Simulation summary

PbZnS$_2$ (No. 160) was studied in PBE, where its orientationally averaged effective hole mass (harmonic average) equals 0.648 m₀. mercurous sulfate (Hg$_2$SO$_4$) (No. 13) ((001) biaxial strain, ε$_∥$ = -3%, ε$_⊥$ = 0) was studied in rev-vdW-DF2, where its orientationally averaged effective hole mass (harmonic average) equals 0.494 m₀, its strain-induced change in total energy equals 12.16 meV atom⁻¹ and its ⟨σ$_∥$⟩ (tension positive) equals -3.553 GPa. GeLaYO$_4$ (No. 107) was studied in LDA (remark: doubtful: the gap is so narrow that the bands may be inverted), where its orientationally averaged effective hole mass (harmonic average) equals 1.750 m₀. Within PBE, VAl$_3$O$_6$ (No. 146) (remark: doubtful: the gap is so narrow that the bands may be inverted) is found to have an orientationally averaged effective hole mass (harmonic average) of 5.016 m₀. Within LDA, copper diphosphide (CuP$_2$) (No. 14) (sheared by +0.75% between the [010] and [001] axes) (remark: doubtful) is found to have an orientationally averaged effective hole mass (harmonic average) of 0.358 m₀. Within optB88-vdW, GeSi$_4$C$_5$ (No. 156) is found to have an orientationally averaged effective hole mass (harmonic average) of 0.577 m₀. In the lab, unstrained TiO2 (anatase, I41/amd) shows a hole mass of 0.8 m_e. titanium dioxide(B) (+1.2% strain applied along the [001] axis) was studied in PBE (remark: doubtful), where its orientationally averaged effective hole mass (harmonic average) equals 3.548 m₀. WMoS$_3$Se (No. 156) (+3% strain applied along the [1$\bar{1}$00] axis) was studied in PBE+D3(BJ), where its orientationally averaged effective hole mass (harmonic average) equals 0.723 m₀, its strain-induced change in total energy equals 10.16 meV atom⁻¹ and its axial stress under uniaxial loading (tensile positive) equals 6.017 GPa. Within PBEsol+D3(BJ), H$_2$ZnSO$_5$ (No. 2) (remark: doubtful: the differences between the cells may be largely numerical noise or rounding) is found to have an orientationally averaged effective hole mass (harmonic average) of 2.056 m₀. Within PBEsol, ZnHfO3 (R3c) (+4.5% shear strain between [11-20] and [0001]) (remark: doubtful) is found to have an orientationally averaged effective hole mass (harmonic average) of 2.286 m₀. MgLaYO4 (I4mm) was studied in LDA (remark: doubtful), where its orientationally averaged effective hole mass (harmonic average) equals 1.601 m₀. ScGaO$_3$ (No. 15) was studied in PBEsol, where its orientationally averaged effective hole mass (harmonic average) equals 2.440 m₀. Within LDA, an isolated sheet of molybdenum disulfide (MoS$_2$) (remark: doubtful) is found to have an orientationally averaged effective hole mass (harmonic average) of 0.553 m₀. Within WC, LaScO3 (P3m1) is found to have an orientationally averaged effective hole mass (harmonic average) of 1.996 m₀. Within r2SCAN+D3(BJ), LiAgIn$_2$S$_4$ (No. 82) is found to have an orientationally averaged effective hole mass (harmonic average) of 0.558 m₀. SnSi$_4$C$_5$ (No. 160) (+3% strain applied along the [11$\bar{2}$0] axis) was studied in GFN1-xTB (tight binding), where its orientationally averaged effective hole mass (harmonic average) equals 1.126 m₀, its strain-induced change in total energy equals 10.78 meV atom⁻¹ and its axial stress under uniaxial loading (tensile positive) equals 9.751 GPa.